{"compound": "V5Os3B12", "space_group": "P-6m2, No. 187", "method": "DFT (r2SCAN)", "formation energy [eV per atom]": -0.59}
{"compound": "ZrTiCr2Ge2", "space_group": "I4mm", "method": "DFT (r2SCAN)", "formation energy [eV per atom]": -0.50}
{"compound": "Na2SnOsO6", "space_group": "C2/m, No. 12", "method": "DFT (r2SCAN)", "formation energy [eV per atom]": -1.55}
{"compound": "CoMnSe3", "space_group": "P-3, No. 147", "method": "r2SCAN+rVV10", "formation energy [eV per atom]": -0.54}
{"compound": "Be3Sb2P4", "space_group": "P1, No. 1", "method": "r2SCAN+rVV10", "formation energy [eV per atom]": -0.18}
{"compound": "SmAlSF4", "space_group": "P63/mmc", "method": "r2SCAN+rVV10", "formation energy [eV per atom]": -3.44}
{"compound": "WS4", "space_group": "P-1, No. 2", "method": "r2SCAN+rVV10", "formation energy [eV per atom]": -0.41}
{"compound": "Y2Be2[B2O6(OH)](OH)3", "space_group": "P21, No. 4", "method": "DFT (r2SCAN)", "formation energy [eV per atom]": -2.56}
{"compound": "IrCu2Ag", "space_group": "P4/mmm, No. 123", "method": "DFT (r2SCAN)", "formation energy [eV per atom]": 0.17}
{"compound": "Ba2GeSiP4", "space_group": "C2, No. 5", "method": "DFT (r2SCAN)", "formation energy [eV per atom]": -0.73}
{"compound": "RuSi3", "space_group": "P-1, No. 2", "method": "DFT (r2SCAN)", "formation energy [eV per atom]": -0.31}
{"compound": "La3Sc2AlO9", "space_group": "P-3c1", "method": "DFT (r2SCAN)", "formation energy [eV per atom]": -3.74}